Calculated properties

When the reaction W((CH3)3CN)2(N(CH3)2)2* → W((CH3)3CN)2(CH3NCH2)(N(CH3)2)* + H* on Si-terminated tetragonal WSi2(112) is calculated with optB88-vdW//rev-vdW-DF2 (remark: the same calculation in rev-vdW-DF2 missed its lab check), the forward activation barrier from the adsorbed reactant is 1.84 eV and the E$_{TS}$ − E(gas-phase reactant) is -1.08 eV.
We ran rev-vdW-DF2//r2SCAN+rVV10 on the reaction O-H* + SiMe3(NMe2) → O-SiMe3* + HNMe2 (first ligand exchange) on α-phase Al$_2$O$_3$(0001) surface after hydroxylation, with an areal density of bridging OH of 15.3 nm⁻² (1.37 nm² cell) (remark: not checked against measurements; includes a rearrangement after desorption; the by-product is still bonded) and found that its energy needed to release the adsorbed product into the gas phase is -1.72 eV.
When an O atom (of a hydroxyl; neighbours In at 2.09 Å (which has 5 O), Zn at 2.21 Å (5 O), In at 2.24 Å (6 O); H at 1.005 Å; 1.0 Å from the defect) at interstitial H (charge +1; as a hydroxyl; nearest metals In at 2.5 Å, In at 2.7 Å, In at 2.7 Å, Zn at 2.8 Å and Zn at 2.9 Å) in amorphous InZnO_x (In/Zn = 1/1) (1 eV broadening, energy scale calibrated to ZnO's measured peak) is calculated with LAK with a full core hole on r2SCAN geometries (remark: not checked against measurements; a learned potential made the glass; includes a lasting rearrangement of the glass), the oxygen K-shell absorption cross-section σ at the spectrum's only peak is 1.38 Mb.
We ran harmonic transition-state theory on optB88-vdW//rev-vdW-DF2 on the reaction Al(Me-amd)(CH3)* → Al(CH3)* + Me-amd* on Ru(10-11) (Me-amd: N,N'-dimethylacetamidinate) (remark: the same calculation in rev-vdW-DF2 missed its lab check on barriers) and found that its log10 k$_{fwd}$ (s⁻¹) at 200 °C is 9.2, its log10 k$_{fwd}$ (s⁻¹) at 300 °C is 9.9, its log10 k$_{fwd}$ (s⁻¹) at 400 °C is 10.3 and its log10 k$_b$ (s⁻¹ per site, unit coverages) at 300 °C is 7.0.
When the reaction SiCl3* → SiCl2* + Cl* on Si-terminated TiSi(210) (axes b < c < a) is calculated with rev-vdW-DF2, the Si-Cl bond length in the transition state (breaking bond) is 2.85 Å, the rigid-slab imaginary frequency at the first-order saddle point, given as a positive number is 103 cm^-1, the net Bader charge of the adsorbate at the transition state is -0.89 e and the ZPE correction to the forward barrier is -0.01 eV.
When the reaction Si-O + HF → Si-F + H-O of one molecule with one Si-O bond in phosphosilicate glass (PSG) with P:Si = 1:8 (Si$_{32}$P$_4$O$_{74}$ model) (at one 1.62 Å bond picked for a low transition state, with the attacked Si bonded to 4 O, and the leaving O to 2 Si at an angle of 132° to the bond, with the molecule beside it, before it reacts) is calculated with r2SCAN+rVV10 (remark: the glass is a bond-switching model), the Bader effective charge of the Si being attacked is 3.27 e, the q$_{Bader}$(leaving O) is -1.62 e, the Bader charge of the molecule-derived F is -0.81 e and the net atomic charge of the transferred H from Bader analysis is 0.76 e.
When a free pair of neutral phosphorus and lanthanum atoms (lowest electronic state found, relative to the separate atoms) is calculated with scalar-relativistic CCSD(T) (remark: not checked against measurements), the interaction potential at an internuclear distance of 0.5 Å is 1496.6 eV, the interaction potential at an internuclear distance of 0.6 Å is 875.6 eV, the interaction potential at an internuclear distance of 0.7 Å is 526.9 eV, the interaction potential at an internuclear distance of 0.8 Å is 337.3 eV, the interaction potential at an internuclear distance of 0.9 Å is 229.9 eV and the interaction potential at an internuclear distance of 1 Å is 158.8 eV.
When lone Bi atom on a substrate-free pristine GaSe single layer (where it lands, in a periodic sheet of 64 atoms) is calculated with HSE06+rVV10 on r2SCAN+rVV10 geometries, the HOMO level, with the atom-side vacuum level as zero is -5.48 eV and the LUMO level, with the atom-side vacuum level as zero is -3.46 eV.
When the reaction [C2H3O2]* + TiCl4 → Cl* + [C2H3O2]TiCl3 at a full inhibitor layer of acetic acid (bound by AcOH + OH* → C2H3O2* + H2O; 3.4 per nm²) on amorphous SiO$_2$ with 4.1 OH/nm² (1.45 nm² cell, gas at 10 Pa) is calculated with transition-state theory on HSE06-D3(BJ)//r2SCAN+rVV10 (remark: not checked against measurements; an unconfirmed saddle; one patch of a glass that a learned potential made; the slab has a lower form; with estimated vibrations), the log10 of the rate constant from the adsorbed state in s⁻¹ at 250 °C is -1.0.
We ran HSE06 hybrid DFT on wurtzite ZnO containing 41.7 at.% calcium relative to total cations (stress-free, one quasi-random Zn28Ca20O48 cell, single domain) (remark: the same calculation in r2SCAN+rVV10 missed its lab check) and found that its effective thin-film piezoelectric constant d33,f, clamped in plane, along c is 20.60 pm/V.
When Hf$_2$GaSb$_3$ (space group P-4m2) (r2SCAN structure) is calculated with HSE06 hybrid DFT, the ρ₀λ product along a (constant mean free path approximation) is 15.3 ×10⁻¹⁶ Ω m², the c-axis ρ₀λ figure of merit in the constant-mean-free-path approximation is 77.9 ×10⁻¹⁶ Ω m² and the resistivity × mean free path (constant MFP, based on direction-averaged conductivity) is 20.9 ×10⁻¹⁶ Ω m².
We ran DD-r2SCAN on a pair made of an interstitial O atom and a Cl dopant on a C site in 4H-carborundum (in its lowest form at each charge) (remark: not checked against measurements) and found that its lowest eigenvalue of the elastic dipole tensor in charge state +1, with the Fermi level at the VBM (positive for lattice expansion) is 18.8 eV, its intermediate principal value of the elastic dipole tensor (positive = expansive) for charge state +1, Fermi level at the VBM is 26.6 eV and its largest eigenvalue of the defect force-dipole tensor at charge +1, with the Fermi level at the valence band edge (positive when the defect expands the lattice) is 35.8 eV.
We ran HSE06-D3(BJ)//r2SCAN+rVV10 on MoO2Cl2 adsorbed on a full inhibitor layer of benzoic acid (bound by PhCOOH + NH2* → C7H5O2* + NH3; 4.3 per nm²) on amorphous Si3N4 with 4.3 NH2 and 4.3 NH per nm² (1.16 nm² cell) (remark: not checked against measurements; one patch of a glass that a learned potential made; the slab has a lower form) and found that its adsorption energy of the intact molecule, negative when bound is -0.50 eV.
We ran ωB97X-V on the TS of WCl$_5$(g) + Si(NH$_2$)$_4$(g) → W(NHSi(NH$_2$)$_3$)Cl$_4$(g) + HCl(g) (doublet path, step 2 of 2; second reactant: a molecular model of an amino group; surface modeled: silicon nitride) (remark: another of the model's groups binds in the highest saddle, which may lie too low) and found that its H-Cl bond distance (bond that forms during the reaction) is 1.91 Å and its H-Cl Mayer bond order (bond formed by the reaction) is 0.31.
We ran HSE06 hybrid DFT on O vacancy with added H near the amorphous HfO$_2$/amorphous InGaZnO$_4$ interface (1.1 Å into the amorphous HfO2 from interface 1) (remark: one site in one model; the passivant doesn't stay bonded at the defect; its depth differs with its charge; this method missed its lab check) and found that its isotropic Hf-177 hyperfine coupling constant of the atom with the largest spin density, charge state +2 is 192.8 MHz.
We ran r2SCAN meta-GGA on P42/nmc Y:ZrO$_2$ (6.25% Y on the cation sublattice, 1.56% compensating V_O on the O sublattice, dopants filling adjacent (010) cation planes in sequence, indexed in the polar-phase cell) (stress-free, Zr30Y2O63 cell) and found that its average ion-clamped dielectric constant ε$_∞$ is 5.00.
When the THF-loss channel leading to CuCl⁻ in gas-phase DEA to CuCl·THF (thf: tetrahydrofuran) is calculated with PBE0-D3(BJ)//ωB97X-D3(BJ) (remark: not checked against measurements), the thermochemical threshold at 0 K is 0.01 eV.
When gaseous SbH2(OiPr) (name: dihydrido(isopropoxo)antimony) is calculated with ωB97X-D3(BJ), the center-to-ligand Sb-H separation is 1.716 Å, the Sb–O distance is 1.951 Å, the bond angle ∠(H–Sb–H) is 90 deg, the smallest H–Sb–O bond angle is 96 deg and the largest ∠H–Sb–O is 97 deg.
We ran rev-vdW-DF2 on an ordered monolayer of the thiol C11H22S (R-SH → RS* + ½ H2, R = undec-10-enyl) on bare Cu(111) substrate (5.21 molecules per nm², 2 per cell) (remark: not checked against measurements) and found that its work function of the bare surface is 5.07 eV.
When a Zn atom (bonded to 5 O; 3.24 Å from the defect) at interstitial H (charge -1; as a hydroxyl; nearest metals Ga at 2.4 Å, Ga at 2.5 Å, Ga at 2.7 Å, In at 2.8 Å and Ga at 2.9 Å) in InGaZnO$_4$ in the amorphous state is calculated with LAK on r2SCAN geometries (remark: such values missed their lab check; a learned potential made the glass; it may ionize in a larger cell; metals trap two of the electrons, and in HSE06 such forms are almost never as stable as charge +1), the ⁶⁷Zn quadrupole coupling constant (C_Q) is 10.9 MHz.
We ran PBEsol ΔSCF on r2SCAN+rVV10 geometries on a surface Al atom (bonded to 8 Al, and to O of the adsorbate; 0.3 Å above the adsorbate-free surface's top heavy atom) beside intact adsorbed acetylacetone (enol) on adsorbate-free Al(111) (coverage 0.91 per nm²) (remark: its lab check passed, but had no case like this) and found that its Al 2p3/2 binding energy (referenced to the Fermi level, calibrated to one measured line) is 72.97 eV and its ΔBE(Al 2p3/2) vs. the substrate peak is 0.32 eV.
We ran ωB97X-D3(BJ) on gaseous PhCHO (name: benzaldehyde) and found that its O partial atomic charge (Hirshfeld) is -0.25 e, its least positive CH fragment charge (Hirshfeld) is 0.02 e, its most positive Hirshfeld charge on a single CH group is 0.18 e and its Hirshfeld charge q of the C atom without C–H bonds is -0.03 e.
We ran ωB97M-V//ωB97X-D3(BJ) on the gas-phase dissociation BCl3(NHMe2)⁻ (in loosely held pieces) → BCl2(NHMe2) + Cl⁻ (remark: not checked against measurements; the ion is at best metastable; a dipole-bound anion wouldn't show in this basis) and found that its D(0 K) is 0.88 eV.
When the gas-phase dissociative ionization e⁻ + SiF3(dmp) → SiF2(dmp) + F⁺ + 2 e⁻ (dmp: 3-dimethylaminopropyl) is calculated with ωB97M-V//ωB97X-D3(BJ) (remark: not checked against measurements), the thermochemical threshold at 0 K is 24.34 eV.